First-principles data

Compound  System  Method  Remark  ΔE_seg of the lowest-energy segregation site vs. the most stable bulk Cu site (negative = favourable) [eV]
S at the grain boundary of a Σ3 (112)[1-10] symmetric tilt bicrystal of fcc Cu  1.6 at/nm² of solute  PBEsol  the same calculation in r2SCAN missed its lab check  -0.41